At the DFT-HSE06 level, F on N's site next to a vacancy of Ga in wurtzite GaN [P63mc] (charge +2, spin 3/2, about Cs symmetry, nucleus: Ga with 4 N at 1.93 to 1.94 Å, 1.94 Å from the atom with the most spin, mean of 2 alike) (remark: a state with opposed spins is lower; the ground state is unsure) shows an e²qQ/h for ⁶⁹Ga of 9.52 MHz, a quadrupolar asymmetry parameter η_Q of 0.63, a net spin within the atom's Voronoi cell of -0.002 electrons, an atomic s spin population ρ_s (PAW sphere) of -0.006 electrons, a p-projected spin magnetization within the atom's PAW sphere of -0.010 electrons and a d-orbital spin population in the atom's PAW sphere of 0.010 electrons.

According to r2SCAN on HSE06 geometries, a Mn-on-Ga substitution in monoclinic gallium sesquioxide (charge 0, spin 2, on the Ga site with 6 O at a mean 2.00 Å, about C1 symmetry, nucleus: Ga with 6 O at 1.90 to 2.13 Å, 3.06 Å from the atom with the most spin) has an e²qQ/h for ⁶⁹Ga of 11.0 MHz and a net spin within the atom's Voronoi cell of 0.004 electrons.

At the DFT-HSE06 level, a vacant Ga site complexed with a Sn-on-Ga substitution in indium gallium zinc oxide [P2/m] (Ga and Zn ordered in rows, charge -1, spin 1/2, about C1 symmetry, nucleus: Ga with 5 O at 1.85 to 2.21 Å, 1.88 Å from the atom with the most spin) (remark: this charge is never the stable one) shows an e²qQ/h for ⁶⁹Ga of -13.6 MHz, a quadrupolar asymmetry parameter η_Q of 0.23, a net spin within the atom's Voronoi cell of -0.010 electrons, an atomic s spin population ρ_s (PAW sphere) of -0.005 electrons, a p-projected spin magnetization within the atom's PAW sphere of -0.010 electrons and a d-orbital spin population in the atom's PAW sphere of 0.002 electrons.